Simulation summary

Within DFT (r2SCAN), the sulfur–fluorine complex (S<sub>C</sub>–F<sub>i</sub>) in 4H-silicon carbide (P6<sub>3</sub>mc) (4H, q = -1, C site (4 × Si at 1.88–1.90 Å)) (remark: such values missed their lab check) is found to have an average initial-state C 1s core-level shift (CLS, binding-energy scale) from pristine bulk for 2 atoms in the shell 2.6 Å from the defect center, lower in value of the shell's 2 environments of -0.46 eV, an initial-state ΔE<sub>B</sub>(C 1s) w.r.t. perfect crystal (avg. of 2 atoms at r = 2.6 Å from defect center, higher-valued of 2 site types at this r) of -0.18 eV, an initial-state shift in C 1s core-electron binding energy (ΔCEBE) from its perfect-crystal value, for a single atom 3.5 Å from the defect center of -0.53 eV, an initial-state shift in C 1s core-electron binding energy (ΔCEBE) from its perfect-crystal value, for a single atom 3.8 Å from the defect center of -0.37 eV, an initial-state shift in C 1s core-electron binding energy (ΔCEBE) from its perfect-crystal value, for a single atom 4.0 Å from the defect center of -0.47 eV and an initial-state shift in C 1s core-electron binding energy (ΔCEBE) from its perfect-crystal value, for a single atom 5.6 Å from the defect center of -0.45 eV.

Within DFT (r2SCAN), substitutional platinum (PtC) in diamond (carbon) (in the q = 0 charge state) (remark: such values missed their lab check; the ground state's spin is unsure; one k-point can split like atoms by about 0.3 eV) is found to have an initial-state C 1s core-level binding energy shift relative to pristine bulk, averaged over 2 atoms at 2.7 Å from the defect center (highest value among 3 inequivalent site types at that distance) of 0.36 eV and a C 1s ΔBE (initial state, defective minus perfect crystal, 2-atom average at 3.9 Å from the defect center) of -0.37 eV.